## monoclinic ZrO2 [P21/c], C on O's site next to a vacancy of O, charge -1, spin 1/2, on the O site with 4 Zr at a mean 2.21 Å and the O site with 3 Zr at a mean 2.09 Å, about C1 symmetry, nucleus: Zr with 6 O at 2.04 to 2.28 Å, with the most spin
r2SCAN on HSE06 geometries results
remark: hardly checked against measurements for such a metal; the orbital term is left out, and may be large; the isotropic part lacks core polarization; in a test radical the isotropic part was over 25% off the all-electron value
anisotropic component (A∥ − A$_{iso}$)/2 of the ⁹¹Zr hyperfine tensor: -14.5 MHz